Computed values

3C-silicon carbide, nitrogen dopant on a carbon site, site fraction 1/27 by PBE+D3(BJ) (remark: doubtful) → net magnetic moment of the simulation cell (spin only) 0.299 μB, maximum site-projected spin moment 0.004 μB